Calculated properties

B2GP-PLYP-D3(BJ)//ωB97X-D3(BJ) gives the gas-phase dissociative electron attachment e⁻ + PhEt → Ph + C2H5⁻ (parent molecule: ethylbenzene) (remark: not checked against measurements) a thermochemical threshold energy at 0 K of 4.64 eV.